[DFT (PBEsol)] rock-salt hafnium monocarbide [Fm-3m], +1.5% [001] uniaxial strain, lateral dimensions fixed: density of states within about 0.2 eV of the Fermi level = 0.145 states/eV per atom, energy relative to the unstrained cell = 4.067 meV/atom, uniaxial stress, positive in tension = 7.579 GPa
[WC] La2AlRuO6 [P4/mmm]: density of states within about 0.2 eV of the Fermi level = 0.347 states/eV per atom
[DFT-LDA] CoNiAl2 [P4/mmm], P = 16 GPa: density of states within about 0.2 eV of the Fermi level = 0.498 states/eV per atom, mean Fermi velocity = 4.205 10⁵ m/s
[DFT (PBEsol)] InGa2P2Sb [P3m1]: density of states within about 0.2 eV of the Fermi level = 0.157 states/eV per atom
[PBE+D3(BJ)] GeSiCSn [R3m], biaxial ε_∥ = -2%, (0001) plane: density of states within about 0.2 eV of the Fermi level = 0.064 states/eV per atom
[DFT (PBEsol)] RbAu5 [P6/mmm]: density of states within about 0.2 eV of the Fermi level = 0.201 states/eV per atom
[PW91] RuCoNiSi6 [Imm2]: density of states within about 0.2 eV of the Fermi level = 0.350 states/eV per atom
[DFT (PBE)] PtV2P2Br2 [C2/m], +2% uniaxial strain along [100], other dimensions held: density of states within about 0.2 eV of the Fermi level = 0.512 states/eV per atom, energy relative to the unstrained cell = 3.936 meV/atom, uniaxial stress, positive in tension = 3.458 GPa
[rVV10] MoReSe4 [P-6m2] (remark: doubtful): density of states within about 0.2 eV of the Fermi level = 0.581 states/eV per atom, largest spin moment on one atom = 0.536 μB
[SCAN] PtTeSe [P3m1]: density of states within about 0.2 eV of the Fermi level = 0.286 states/eV per atom, mean Fermi velocity = 5.375 10⁵ m/s
[r2SCAN meta-GGA] AuAg2In2 [Aea2]: density of states within about 0.2 eV of the Fermi level = 0.401 states/eV per atom
[DFT (PBEsol)] Heusler ScCu2In [Fm-3m]: density of states within about 0.2 eV of the Fermi level = 0.355 states/eV per atom, mean Fermi velocity = 6.137 10⁵ m/s
[DFT (PBEsol)] Pd2NiPtGe4 [Pm], (100) biaxial strain, ε_∥ = +3%, ε_⊥ = 0: density of states within about 0.2 eV of the Fermi level = 0.334 states/eV per atom, energy relative to the unstrained cell = 25.23 meV/atom, mean in-plane stress, positive in tension = 8.009 GPa
[DFT (PBEsol)] HfZrSe3Te, free-standing 2D crystal, biaxial strain ε_∥ = -0.5% (remark: doubtful): density of states within about 0.2 eV of the Fermi level = 0.152 states/eV per atom
[r2SCAN meta-GGA] rhombohedral antimony, P = 1.5 GPa (remark: doubtful: the k-mesh, or the interpolation on it, may be too coarse): density of states within about 0.2 eV of the Fermi level = 0.059 states/eV per atom
[DFT (PBE)] Ni2TlSe2 [I4/mmm]: density of states within about 0.2 eV of the Fermi level = 0.931 states/eV per atom
[r2SCAN meta-GGA] Ti2NbVN4 [Pmmm], -3% biaxial strain in the (001) plane, other dimensions held: density of states within about 0.2 eV of the Fermi level = 0.514 states/eV per atom, energy relative to the unstrained cell = 43.34 meV/atom, mean in-plane stress, positive in tension = -25.34 GPa
[DFT-LDA] WMoIrAg [Pmm2], uniaxial strain ∥ [100]: +0.8%: density of states within about 0.2 eV of the Fermi level = 0.676 states/eV per atom, mean Fermi velocity = 3.979 10⁵ m/s, energy relative to the unstrained cell = 1.106 meV/atom, uniaxial stress, positive in tension = 3.337 GPa
[WC] CuO (copper(II) oxide) [P4_2/mmc], shear strain of +1.5% between the [110] and [001] directions: density of states within about 0.2 eV of the Fermi level = 0.559 states/eV per atom, mean Fermi velocity = 2.965 10⁵ m/s, energy relative to the unstrained cell = 0.055 meV/atom, shear stress = 0.118 GPa
[rSCAN] WVO4 [I-4m2], P = 5 GPa: density of states within about 0.2 eV of the Fermi level = 0.315 states/eV per atom
[DFT (PBEsol)] CoTi [Pm-3m], keeping the CoAl lattice: density of states within about 0.2 eV of the Fermi level = 1.159 states/eV per atom, mean Fermi velocity = 3.589 10⁵ m/s, spin polarisation near the Fermi level = -1.88 %
[DFT (PBEsol)] TaNbO4 [Cmmm], at 5 GPa: density of states within about 0.2 eV of the Fermi level = 0.464 states/eV per atom
[r2SCAN meta-GGA] Ru2B3 [P6_3/mmc], biaxial ε_∥ = -0.5%, (0001) plane: density of states within about 0.2 eV of the Fermi level = 0.192 states/eV per atom, energy relative to the unstrained cell = 0.876 meV/atom, mean in-plane stress, positive in tension = -3.216 GPa
[AM05] GeCu2O4 [I-42m]: density of states within about 0.2 eV of the Fermi level = 0.464 states/eV per atom
[optB88-vdW] SrCo2ZrO6 [P4/mmm], P = 3 GPa (remark: doubtful): density of states within about 0.2 eV of the Fermi level = 0.442 states/eV per atom
[DFT (PBEsol)] TaTi2VSi4 [Pmmm], biaxial ε_∥ = -1.2%, (001) plane: density of states within about 0.2 eV of the Fermi level = 0.556 states/eV per atom
[PBE+SOC] Ir2Pd [I4/mmm], biaxial ε_∥ = -0.8%, (001) plane: density of states within about 0.2 eV of the Fermi level = 1.216 states/eV per atom, mean Fermi velocity = 3.814 10⁵ m/s
[r2SCAN meta-GGA] LaPdGa2 [Cmmm], at 9 GPa: density of states within about 0.2 eV of the Fermi level = 0.547 states/eV per atom
[PBE+D3(BJ)] HfPt2Se6 [P-3m1]: density of states within about 0.2 eV of the Fermi level = 0.130 states/eV per atom
[optB88-vdW] InPbAsI2 [P-6m2], keeping the YPbAsI2 lattice (remark: doubtful): density of states within about 0.2 eV of the Fermi level = 0.222 states/eV per atom
[DFT (PBEsol)] ZrTiN2 [P4/mmm]: density of states within about 0.2 eV of the Fermi level = 0.428 states/eV per atom, mean Fermi velocity = 7.119 10⁵ m/s
[DFT-LDA] rhombohedral vanadium trioxide, keeping the Cr2O3 lattice: density of states within about 0.2 eV of the Fermi level = 0.904 states/eV per atom, largest spin moment on one atom = 0.330 μB [observed: unstrained V2O3 (R-3c): ordered moment = 1.2 μB (for V)]